wurtzite beryllia (P6<sub>3</sub>mc), point defect B<sub>Be</sub>, net spin 1 μB at charge -2 and 0 μB at charge -3, in a metastable form at charge -2
functional: r2SCAN
remark: one charge is never the lowest (negative U); one vibration describes it poorly; such values missed their lab check
electron–phonon coupling strength (Huang–Rhys factor) in charge state -2, from the geometry of charge state -3: 34
effective vibrational energy ħΩ of the charge -2 state along the -2/-3 configuration coordinate: 65 meV
electron–phonon coupling strength (Huang–Rhys factor) in charge state -3, from the geometry of charge state -2: 32
effective vibrational energy ħΩ of the charge -3 state along the -2/-3 configuration coordinate: 72 meV
free-to-bound emission linewidth at 0 K (hole capture in charge state -3): 0.72 eV

B4 zinc(II) oxide, nearest-neighbor Cu<sub>Zn</sub>–V<sub>O</sub> pair, net spin 0 μB at charge +1 and 1 μB at charge 0
functional: HSE06
remark: a lower electronic state was found; one charge is never the lowest (negative U); one vibration describes it poorly; such values missed their lab check
electron–phonon coupling strength (Huang–Rhys factor) in charge state +1, from the geometry of charge state 0: 160
effective vibrational energy ħΩ of the charge +1 state along the +1/0 configuration coordinate: 13 meV
effective vibrational energy ħΩ of the charge 0 state along the +1/0 configuration coordinate: 20 meV

hexagonal La2O3 (P-3m1), Ni on La's site, net spin 2 μB at charge -1 and 1 μB at charge -2, in a metastable form at charge -2
functional: r2SCAN
remark: it has rearranged away from the named sites; one vibration describes it poorly; such values missed their lab check
electron–phonon coupling strength (Huang–Rhys factor) in charge state -1, from the geometry of charge state -2: 37
effective vibrational energy ħΩ of the charge -1 state along the -1/-2 configuration coordinate: 29 meV
electron–phonon coupling strength (Huang–Rhys factor) in charge state -2, from the geometry of charge state -1: 68
effective vibrational energy ħΩ of the charge -2 state along the -1/-2 configuration coordinate: 18 meV

beta-silicon nitride (P6<sub>3</sub>/m), nearest-neighbor C<sub>N</sub>–H<sub>i</sub> pair, on the N site with 3 Si neighbours at a mean 1.74 Å, net spin 1 μB at charge -1 and 0 μB at charge -2, in a metastable form at charge -1
functional: r2SCAN
remark: one charge is never the lowest (negative U); the pair isn't bound at some charges; one vibration describes it poorly; such values missed their lab check
electron–phonon coupling strength (Huang–Rhys factor) in charge state -1, from the geometry of charge state -2: 8.1
effective vibrational energy ħΩ of the charge -1 state along the -1/-2 configuration coordinate: 191 meV
electron–phonon coupling strength (Huang–Rhys factor) in charge state -2, from the geometry of charge state -1: 20
effective vibrational energy ħΩ of the charge -2 state along the -1/-2 configuration coordinate: 153 meV
free-to-bound emission linewidth at 0 K (hole capture in charge state -2): 0.54 eV

α-quartz silicon dioxide (P3<sub>2</sub>21), nearest-neighbor P<sub>Si</sub>–V<sub>Si</sub> pair, net spin 2 μB at charge +1 and 1 μB at charge 0
functional: HSE06
remark: one vibration describes it poorly; such values missed their lab check
electron–phonon coupling strength (Huang–Rhys factor) in charge state +1, from the geometry of charge state 0: 39
effective vibrational energy ħΩ of the charge +1 state along the +1/0 configuration coordinate: 53 meV
electron–phonon coupling strength (Huang–Rhys factor) in charge state 0, from the geometry of charge state +1: 68
effective vibrational energy ħΩ of the charge 0 state along the +1/0 configuration coordinate: 63 meV
emission FWHM at 0 K for electron capture in charge state +1: 0.51 eV

monoclinic HfO2 (P21/c), N on O's site next to Ta on Hf's site, on the O site with 3 Hf neighbours at a mean 2.08 Å, net spin 0 μB at charge +2 and 1 μB at charge +1
functional: HSE06
remark: one charge is never the lowest (negative U); a lower electronic state was found; one vibration describes it poorly; such values missed their lab check
electron–phonon coupling strength (Huang–Rhys factor) in charge state +2, from the geometry of charge state +1: 31
effective vibrational energy ħΩ of the charge +2 state along the +2/+1 configuration coordinate: 69 meV
electron–phonon coupling strength (Huang–Rhys factor) in charge state +1, from the geometry of charge state +2: 92
effective vibrational energy ħΩ of the charge +1 state along the +2/+1 configuration coordinate: 38 meV

cubic indium(III) oxide, point defect N<sub>O</sub>, net spin 0 μB at charge +1 and 1 μB at charge 0
functional: DD-r²SCAN
remark: one charge is never the lowest (negative U); a lower electronic state was found; one vibration describes it poorly; from an extrapolated curve; such values missed their lab check
electron–phonon coupling strength (Huang–Rhys factor) in charge state 0, from the geometry of charge state +1: 110